{"formula": "α-cristobalite SiO2(101) with 4.9 single silanols per nm²", "case": "reaction O-Ru(C5H5)* + H2 → O-RuH* + CpH (co-reactant's ligand exchange; following O-H* + RuCp2 → O-Ru(C5H5)* + CpH; the grafted Ru is bonded to one O and one OH of the surface), 1.63 nm² cell", "xc": "rev-vdW-DF2//r²SCAN+rVV10", "remark": "r2SCAN+rVV10 missed its lab check on barriers; a spin crossing wasn't calculated", "activation barrier (from the adsorbed state) [eV]": 1.42, "transition-state energy (relative to the separated reactants) [eV]": 1.06, "reverse barrier (from the adsorbed products) [eV]": 0.92, "overall barrier (largest rise from any state to a later one, desorption included) [eV]": 3.36}